Computed values

PtSnTh (Pnma)
functional: r2SCAN meta-GGA
magnetic moment: 0.00 μ_B/atom

InLi3P2 (I-42d)
functional: r2SCAN meta-GGA
magnetic moment: 0.00 μ_B/atom

Al3O6Sc (C222)
functional: r2SCAN meta-GGA
magnetic moment: 0.00 μ_B/atom

Bi4O13Re2 (Pc)
functional: r2SCAN+rVV10
magnetic moment: 0.00 μ_B/atom